Simulation summary

We ran r²SCAN+rVV10 on the etch step (*Si)2(*SiH)SiH + H2O(g) → (*Si)2(*SiH)Si(OH) + H2(g) (H2O replacing H) on H-terminated Si(100)-(2×1), one H per dimer atom (lateral cell area of 1.18 nm²) and found that its zero-point vibrational energy correction to the barrier from the adsorbed state is -0.11 eV, its ZPE correction to E<sub>TS</sub> (referenced to separated reactants) is -0.06 eV, its zero-point energy contribution to the adsorption energy prior to reaction is 0.05 eV and its zero-point vibrational energy correction to the overall reaction energy, separated reactants to separated products is -0.14 eV.